DFT results

the zinc-blende copper iodide (110) surface (6.3 Å film) was studied in HSE03, where its ionization potential equals 5.61 eV. In experiments on CuI (F-43m), the ionisation energy is 6 eV (photoemission threshold). Within MS2, the (0001) surface of 4H-Cu [P63/mmc] (18.7 Å film) is found to have an electronic DOS in a window of about ±0.2 eV centered on the Fermi energy of 0.325 states/eV per atom. N replacing B in ThB<sub>2</sub>C [R-3m, No. 166] (1 in 12) was studied in SevenNet-l3i5 (machine-learned potential), where its substitutional energy equals 1.08 eV. Within r²SCAN, a (001)-oriented surface of LaB<sub>12</sub> (lanthanum dodecaboride) [Fm-3m, No. 225] (11.4 Å film) is found to have a work function of 4.83 eV. Within PBEsol, a slab cut parallel to the (10-10) plane of Ta<sub>2</sub>GaC (about 8 Å thick (on the ordered crystal's own axes)) is found to have a unit cell dimension a of 3.096 Å, a lattice constant b of 13.53 Å, an average nearest-neighbour interatomic distance of 2.276 Å and a geometric thickness (center to center of the outermost atoms) of 6.921 Å. Within PBEsol, the CdZn<sub>4</sub>Te<sub>5</sub> (11-20) surface [R3m, No. 160] (4.3 Å film) is found to have an average nearest-neighbour interatomic distance of 2.583 Å, an extent of the slab's atomic coordinates along the surface normal of 3.021 Å and a minimum interatomic distance of 2.560 Å. Within r²SCAN, Si replacing Ga (next to 3 As and 1 P) in GaAlPAs [P3m1, No. 156] (1 in 8) is found to have a unit cell dimension a of 3.935 Å, a unit-cell parameter c of 12.83 Å, an average distance from the impurity site to the 4 nearest atoms of 2.355 Å and an atomic volume change ΔΩ/Ω<sub>0</sub> of -0.282 %. Within PBE, the Li<sub>2</sub>NbBiO<sub>6</sub> (11-20) surface [R-3, No. 148] (10.4 Å film) is found to have an EA of 6.18 eV. A two-dimensional (2D) nanosheet of SnF<sub>4</sub> (tin tetrafluoride) [I4/mmm, No. 139] (2 layers) was studied in PBE+D3(BJ), where its EA equals 7.15 eV. Within PBE0, Na3SbSe2S2 [Fmm2] (remark: doubtful: it includes the strain energy of another functional's geometry) is found to have an alloy formation enthalpy from the I-43m parent compounds Na<sub>3</sub>SbS<sub>4</sub> and Na<sub>3</sub>SbSe<sub>4</sub> of -3.768 meV/atom. the chalcopyrite-type zinc silicon phosphide (110) surface (9.5 Å film) was studied in HSE06@PBE, where its calculated bandgap energy equals 1.70 eV. Experimentally, bulk ZnSiP2 (chalcopyrite, I-42d) has a band gap of 2.05 eV (single crystal, 298 K, approximate value). Ag replacing Au (next to 4 Au and 8 Pt) in Pt<sub>5</sub>Au<sub>3</sub> [I4/mmm, No. 139] (1 in 12) was studied in RPBE (remark: doubtful: it includes the strain energy of another functional's geometry), where its substitutional energy equals -0.22 eV. Within AM05, Tl2ZnI2Cl2 [P21] is found to have a Hill shear modulus of 5.19 GPa, a polycrystalline Young's modulus (Hill) of 13.84 GPa, a highest zone-center phonon frequency of the computed cell of 294.6 1/cm, an alloy formation enthalpy from the P21 parent compounds Tl<sub>2</sub>ZnI<sub>4</sub> and Tl<sub>2</sub>ZnCl<sub>4</sub> of 5.934 meV/atom, an isotropic Poisson ratio (VRH) of 0.333 and an aggregate compressional wave velocity V<sub>P</sub> of 1.914 km/s. Within HSE06, Sn replacing Ga in a sheet of GaAlO<sub>3</sub> (1 in 7) (remark: doubtful) is found to have an ionization potential of 7.74 eV. A neutral P vacancy defect (site 1 of 5) in In<sub>4</sub>AlP<sub>5</sub> [Cm, No. 8] (30-atom cell, from the pure elements) was studied in r²SCAN, where its formation energy equals 2.84 eV. A neutral Ti vacancy defect in Ti<sub>2</sub>CoNiSi<sub>8</sub> [Cmmm, No. 65] (24-atom cell) was studied in PBE, where its average nearest-neighbor outward relaxation at the defect site equals -0.046 Å and its maximum host-atom displacement Δr<sub>max</sub> equals 0.107 Å.